Computed values

Crystal; Space group; Theory; Result
rock-salt magnesium selenide; Fm-3m; WC; volume 20.3 A^3/atom
zirconium triselenide; P21/m; r2SCAN+D3(BJ); average distance between Zr and its 8 nearest neighbours 2.777 Å